Calculated properties

Task: estimate the r2SCAN result for interstitial Be in Pt3Si in C2/m.
Answer: binding energy of one added Be atom -0.68 eV, volume that one added Be atom takes up 14.5 Å³ and change of the cell's net moment with one Be atom added 0.00 μB

Task: estimate the r2SCAN+rVV10 result for TiSBr (012) in Pmmn.
Answer: surface energy 0.31 J/m²

Q: What does r2SCAN give for NaSbTe2 in R-3m?
A: The bulk modulus is 31 GPa.

Q: What does r2SCAN give for CuMn8Sr8Na7H48 (110) in Imm2 (remark: may be polar)?
A: The surface energy is 0.40 J/m².

As measured, SnS (Pnma) has a formation enthalpy of -100 kJ/mol (298 K).
Q: What does HSE06+D3 give for SnS in Pnma?
A: The formation energy is -0.54 eV per atom.

Task: estimate the RPBE result for Hf3AsN (130) in Cmcm (slab: large).
Answer: adsorption energy of OH by RPBE -1.69 eV

Q: What does r2SCAN give for Mg5Sr (20-21) in P6_3/mmc?
A: The surface energy is 0.69 J/m².

Q: What does r2SCAN+rVV10 give for a lithium interstitial in ordered Mg0.75Zn0.25Te in P-43m (remark: with one Zn atom pushed out of its site)?
A: The voltage for one added Li atom is -0.40 V and the volume that one added Li atom takes up is 13.5 Å³.

In experiments on SiO2 (hexagonal), the density is 2650 kg/m³ (298 K). In experiments on SiO2 (phase not stated), the cohesive energy is 1857 kJ/mol (atomisation enthalpy).
Q: What does r2SCAN give for moganite (SiO2) in C2/c?
A: The density is 2.64 g/cm³, the energy above competing phases is -427 meV/atom and the cohesive energy is 6.44 eV/atom.

Q: What does HSE06 give for Ga7AgSi8O28 in P1?
A: The computed band gap is 1.79 eV.

Q: What does r2SCAN+D4 give for Zr3Te2 in I4/mmm?
A: The shear modulus is 34 GPa and the Young's modulus is 82 GPa.

Q: What does band alignment in G0W0 (on r2SCAN's bands) give for GaLuO3 (11-20) in P6_3cm?
A: The ionisation energy by G0W0 at the most stable face is 7.90 eV and the electron affinity by G0W0 is 2.65 eV.

Task: estimate the r2SCAN result for Ni5Sc (21-31) in P6/mmm.
Answer: surface energy 2.23 J/m²

Q: What does r2SCAN give for Mo2ScO6 (11-1) in P2_1/c?
A: The surface energy is 0.93 J/m².

Task: estimate the RPBE result for the (0001) surface of Ba4Ir2O9 in P321 (slab: large).
Answer: adsorption energy of CH3 by RPBE 0.42 eV

Q: What does r2SCAN+rVV10 give for ZnCu2SiTeS3 in Cm?
A: The bulk modulus is 80 GPa.

Q: What does r2SCAN+rVV10 give for LiPmSb2 in P4/nmm?
A: The share of the equilibrium shape on {001} is 6 %.

Q: What does r2SCAN give for CoZrHfAs (111) in P2_1/m?
A: The work function is 3.98 eV.

Q: What does HSE06 give for VRu3Ba12O28 in P1?
A: The computed least direct gap is 0.49 eV.

Task: estimate the r2SCAN+U+rVV10 result for Mn3In2Cl8 in C2/m.
Answer: computed least direct gap 3.57 eV

Task: estimate the r2SCAN result for Ta8Ti7SrC16 (132) in P-1.
Answer: work function 3.40 eV

Task: estimate the r2SCAN result for Pt5RbGe2 in Immm.
Answer: volume 18.2 Å³ per atom

Q: What does HSE06 give for Ca3AsP2 in P-62m?
A: The net magnetic moment is 0.00 μB per atom.

Task: estimate the r2SCAN+U result for orthorhombic VCrO4.
Answer: mean linear thermal expansion at 300 K in the full quasi-harmonic approximation by r2SCAN+U 4.4 10⁻⁶/K and share of the positive part of the expansion at 300 K that modes with a negative Grüneisen parameter cancel, by r2SCAN+U 4 %